Calculated properties

MoO3-II (No. 11); DFT (LDA); lowest optical phonon at the zone centre (negative if imaginary) 99.17 cm⁻¹